crystal & case & functional & remark & result \\
\hline
TiSi2O6 glass & one Xe atom, at one cell's bottleneck, in a ring of 2 Ti, 5 Si and 7 O atoms, centred 1.53 Å from the nearest atom of the undisturbed glass, closest contact Xe to Ti 2.74 Å & r²SCAN+rVV10 & not checked against measurements; a learned potential made the glass; bonds of the glass change & permeation activation energy EP (maximum along the most favorable pathway through the glass, measured from the free gas) 2.59 eV; Ea for diffusion (highest transition state on the easiest route through the glass vs. the most stable site) 2.93 eV; zero-point energy (ZPE) correction to the energy barrier for permeation 0.02 eV \\
As2Se3 glass & one CO molecule, at one supercell's bottleneck, with a closest O–As contact of 2.96 Å and its centre 1.31 Å from the nearest atom of the empty host & PBE0-D3(BJ) on r²SCAN+rVV10 geometries & not checked against measurements; a learned potential made the glass; a lower path may be missing & permeation activation energy EP (maximum along the most favorable pathway through the glass, measured from the free gas) 0.76 eV; Ea for diffusion (highest transition state on the easiest route through the glass vs. the most stable site) 0.95 eV \\
GeSe2 glass & one Xe atom & PBE0-D3(BJ) on r²SCAN+rVV10 geometries & not checked against measurements; a learned potential made the glass; in some cells what the saddle joins is unconfirmed, or counted from a lower form of the glass, or the top is approximate, as no saddle converged & median permeation barrier over 5 cells (highest point on the lowest-barrier path through the glass, relative to the free gas) 1.07 eV; median diffusion barrier over 5 cells (highest point on the lowest-barrier path through the glass, relative to the lowest-energy site) 1.29 eV \\